BiSbSe3 in R3m, sheet, 1 layer
functional: PET-OMat-S+D3(BJ) (machine-learned potential)
formation energy per atom: -0.27 eV/atom

Cu4SnN4 in P-43m, no. 215
functional: rSCAN
DOS within ~0.4 eV of E_F: 0.713 states/eV per atom

TiVO4(100) slab in I-4m2, no. 119, 3.8 Å film
functional: PBEsol
DOS within ~0.2 eV of E_F: 0.586 states/eV per atom
spin polarisation of the electronic states near the Fermi level: 79.97 %
maximum site-projected spin moment: 0.683 μB

L10 MnGa(110) slab in P4/mmm, no. 123, 11.3 Å film
functional: PBEsol
magnetic moment per atom: 1.29 Bohr magnetons per atom

BaSi, (001) thin film, about 10 Å thick, with La for the outermost Ba
functional: PBE
calculated bandgap energy: 0.00 eV

PbSiCS in R3m, sheet, 1 layer
functional: PBEsol+D3
formation energy per atom: 0.47 eV/atom

Zr3Si3N8 in R3, no. 146
functional: PBE
conduction-band effective mass: 1.07 m0

Ni2GeSi(110) slab in Pmm2, no. 25, 9.1 Å film
functional: LDA
DOS within ~0.2 eV of E_F: 0.257 states/eV per atom

In2Te5 in I4/m
functional: PBE+D3(BJ)
formation energy per atom: -0.29 eV/atom
experiment: In2Te5 (phase not stated): formation enthalpy -175.3 kJ/mol (298.15 K)

ZrSnS4, (110) thin film, about 8 Å thick ({100} on the underlying cubic axes)
functional: PBEsol
unit-cell parameter a: 7.340 Å
b: 7.340 Å
mean nearest-neighbour distance: 2.442 Å
z_max − z_min of the atomic positions: 5.973 Å

Al2NP in P3m1, no. 156, neutral P vacancy, under -2% of biaxial strain in the (0001) plane (on the ordered crystal's own axes), 36-atom cell
functional: PBE+D3
remark: doubtful
M_tot per cell: 0.000 μB
maximum site-projected spin moment: 0.000 μB

CaPbF4(010) slab in P2_1/m, no. 11, 7.5 Å film
functional: PBEsol+D3
remark: doubtful: it includes the strain energy of another functional's geometry
surface energy: 0.69 J m⁻²

In3Se2S in Cm, no. 8, two-dimensional structure, 2 layers
functional: SevenNet-0+D3(BJ) (machine-learned potential)
cleaving energy: 0.28 J m⁻²

Sn6Ge3PbSi2 in C2, no. 5
functional: GFN1-xTB (tight binding)
bulk modulus: 52 GPa

TaWMo2P4 in Amm2, no. 38, S on the P site (next to 3 Mo, 1 Ta and 2 W), 25% S
functional: PBE
DOS within ~0.4 eV of E_F: 0.475 states/eV per atom

HfSnO4(100) slab in Cmmm, no. 65, 10.1 Å film
functional: LDA
surface energy: 1.32 J m⁻²

TiTaAl6 in P4/mmm, neutral Ti vacancy, 32-atom cell
functional: PBE
DOS within ~0.4 eV of E_F: 0.316 states/eV per atom

TiO(11-20) slab in P-6m2, no. 187, 5.6 Å film
functional: LDA
work function Φ: 3.47 eV
experiment: TiO (phase not stated): work function 4.7 eV (photoemission spectroscopy)

anti-CdI2-type Ag2O(11-20) slab, 4.6 Å film
functional: r2SCAN
DOS within ~0.2 eV of E_F: 0.892 states/eV per atom

V in Im-3m
functional: revPBE
DOS within ~0.2 eV of E_F: 1.708 states/eV per atom
avg. Fermi velocity v_F: 4.079 10⁵ m/s

InGaSb2 in Pmn2_1, no. 31
functional: PBE
bulk modulus: 40 GPa

hcp Sr(10-10) slab, 7.2 Å film
functional: r2SCAN+D4
remark: doubtful
DOS within ~0.2 eV of E_F: 1.330 states/eV per atom

In3Ga3Se2STe3, two-dimensional structure
functional: PBEsol
remark: doubtful
valence band maximum below the vacuum level: 4.79 eV

Ge7Si in Pmn2_1, no. 31, neutral Ge vacancy (site 2 of 7), 32-atom cell
functional: PBEsol
remark: doubtful
M_tot per cell: 0.322 μB
maximum site-projected spin moment: 0.028 μB

Pt3Au2Cu, (100) film, about 9 Å thick (on the ordered crystal's own axes), with In for the outermost Au
functional: PBE
mean nearest-neighbour distance: 2.688 Å
z_max − z_min of the atomic positions: 7.500 Å
d_NN between a substituted site and the rest of the film: 2.833 Å

TiMo7N8 in P3m1, no. 156, neutral Mo vacancy (site 1 of 3), 32-atom cell
functional: r2SCAN
avg. 1NN radial relaxation around the defect (+ outward, − inward): 0.005 Å
displacement d_max of the most displaced host atom: 0.162 Å

MnAlO3 in P-1, N substituting for O (site 2 of 3), 1 in 18
functional: HSEsol
calculated width of the largest electronic gap close to E_F: 2.445 eV
calculated occupied-unoccupied gap: 2.445 eV
M_tot per cell: 1 μB
maximum site-projected spin moment: 3.275 μB

TiCoSi(001) slab in Pnma, no. 62, 10.2 Å film
functional: r2SCAN
work function Φ: 3.75 eV

LaAu2 in P6/mmm, (10-11) surface, 5.4 Å film
functional: LDA (VWN)
DOS within ~0.2 eV of E_F: 0.684 states/eV per atom

IrO2 in P4_2/mnm, no. 136, F on the O site, 1 in 16
functional: PBE
DOS within ~0.4 eV of E_F: 0.474 states/eV per atom

TlGaSeTe in R3m, no. 160, two-dimensional structure, 1 layer
functional: rev-vdW-DF2
remark: doubtful
electron affinity (EA): 4.19 eV

HfVO4(001) slab in P2_1/c, no. 14, 15.3 Å film
functional: r2SCAN
magnetic moment per atom: 0.17 Bohr magnetons per atom